CuTiO2(TeO3) (P212121); r2SCAN+rVV10; largest site-resolved magnetic moment 0.63 μB; magnetisation μ_0M 0.00 T; magnetic energy difference ΔE = E_other − E_FM (lowest-energy other order) -26 meV per magnetic atom